Calculated properties

According to r2SCAN meta-GGA, Nb2CaO4 (space group Pbcm) has a shear modulus of 74 GPa and a Young's modulus of 193 GPa. At the r2SCAN meta-GGA level, CuAgSrSiTe4 (space group P3_1) shows a volume of 30.9 Å³/atom. At the phonons alone in r²SCAN, at 300 K level, zirconium mononitride (ZrN) (space group P6_3/mmc) shows a mean free path of electrons at 300 K in r2SCAN of 17.5 nm. At the r²SCAN+rVV10 level, a (1 2 0) slab of CuLiK3SiAs3 (space group P2_1/m) shows a surface energy of 0.50 J/m2. At the r²SCAN+D4 level, Ag2Li4PoTe2 (space group P-3m1) shows a bulk modulus of 34 GPa. According to r²SCAN+rVV10, Bi3Na (space group Cmmm) has a volume of 32.0 Å³/atom. According to r2SCAN meta-GGA, a (1 1 0) slab of Ta4Na3KSi8O28 (space group P1) has a surface energy of 0.90 J/m2. At the HSE06 hybrid DFT level, IrBeSbS2 (space group Pca2_1) shows a calculated least direct gap of 2.60 eV. According to r2SCAN meta-GGA, Lu2ScAl5O12 (space group I41/acd) has a magnetic moment of 0.00 μB/atom. According to r2SCAN meta-GGA, TiPt2O6 (space group Pnnm) has a bulk modulus of 234 GPa. At the DFT (PBEsol) level, the (311) surface of fluorite-type CuAl2 (space group Fm-3m) shows a surface energy of 1.58 J/m2. At the Boltzmann equation in the hybrid HSE06 level, molybdenum sesquioxide (Mo2O3) (space group P-31c) (temperature: 300) (remark: without scattering by spins, k-mesh untested) shows a mean lattice thermal conductivity at 300 K by the Boltzmann equation in HSE06 of 6.77 W/(m K), a lattice thermal conductivity in its worst direction at 300 K by the Boltzmann equation in HSE06 of 3.49 W/(m K) and a ratio of the best direction's lattice thermal conductivity to the worst's at 300 K by the Boltzmann equation in HSE06 of 3.83. At the derived from AMSET without the carriers' screening of phonons (r²SCAN's bands fitted to HSE06's, with spin-orbit coupling), and from the phonons' Boltzmann equation (r²SCAN) level, HfCu2Se3 (space group C2/m) (temperature: 300) shows a peak figure of merit with holes at 900 K for the lattice scaled from 300 K of 1.27. At the r²SCAN, Reuss's bound at 300 K level, SnRhLa (space group P-62m) shows a Reuss bulk modulus at 300 K by r2SCAN of 94.7 GPa. According to r2SCAN meta-GGA, MoTiN2 (space group R-3m) has a magnetic moment of 0.00 μB/atom. According to phonons at Γ and the response to a field (r²SCAN+rVV10), ordered Mg0.5Cd0.5Sb (space group P2_12_12_1) (temperature: 300, bands: hse06, carriers: electrons, doping: 19) has a static permittivity, as AMSET was given it of 22.5 and a polar phonon's effective energy of 15 meV. According to r²SCAN+rVV10, Bi4CdS7 (space group P-3m1) has a formation energy of -0.48 eV/atom. According to r²SCAN+U, ferric arsenate (FeAsO4) (space group Pbcn) has a shear modulus of 107 GPa and a Young's modulus of 271 GPa. According to HSE06 with spin-orbit coupling where it matters, at 300 K, germanium monoselenide (GeSe) (space group P3m1) has a density-of-states mass of the electrons in HSE06 of 0.77 mₑ. At the r2SCAN meta-GGA level, MgZnO2 (space group P3m1) (temperature: 300, grain: 20) shows a lattice thermal conductivity in its best direction at 300 K by the Boltzmann equation in r2SCAN of 51.04 W/(m K), a mean lattice thermal conductivity with one isotope of each element at 300 K by the Boltzmann equation in r2SCAN of 49.99 W/(m K), a share of the heat-carrying phonons' scattering that is by four-phonon collisions at 300 K by the Boltzmann equation in r2SCAN of 6.8 %, a free path beyond which half of the heat is carried at 300 K by the Boltzmann equation in r2SCAN of 78.5 nm, a lattice thermal conductivity along a at 300 K by the Boltzmann equation in r2SCAN of 51.04 W/(m K) and a lattice thermal conductivity along b at 300 K by the Boltzmann equation in r2SCAN of 51.04 W/(m K). At the r2SCAN meta-GGA level, DyMg4Cd3 (space group R-3m) shows a bulk modulus of 49 GPa. According to HSE06 hybrid DFT, Mg8AgLu2LiS12 (space group C2) has a calculated band gap of 3.62 eV. At the HSE06 hybrid DFT level, Ba2SiO6Te (space group P2_12_12_1) shows a calculated band gap of 3.91 eV. According to r²SCAN+U, lithium nickelate (LiNiO2) (space group C2/m) has a largest atomic moment of 0.96 μB, a magnetisation of 0.00 T and a lead of parallel spins over the best other order of -39 meV per magnetic atom. According to r²SCAN+U, W2Zn3Pb2SrO12 (space group I4_1/acd) has a shear modulus of 54 GPa and a Young's modulus of 142 GPa. According to r2SCAN meta-GGA, Al3Zr3C5 (space group P6_3/mmc) has a magnetic moment of 0.00 μB/atom. According to r2SCAN meta-GGA, the (001) surface of Fe4GaAl3 (space group Pmmm) has a surface energy of 1.71 J/m2. At the r2SCAN meta-GGA level, CePd6O8 (space group Pm-3) shows a magnetic moment of 0.00 μB/atom. At the HSE06 hybrid DFT level, MgAg2SiTe4 (space group I-42m) shows a calculated band gap of 1.39 eV. At the HSE06 hybrid DFT level, LaRh3O6 (space group C2/m) shows a calculated band gap of 3.38 eV. At the r²SCAN+rVV10 level, alphaII-vanadium oxyphosphate shows a magnetic moment of 0.00 μB/atom. At the r²SCAN+rVV10 level, a (0 0 1) slab of SnBa2 (space group Pnma) shows a surface energy of 0.55 J/m2.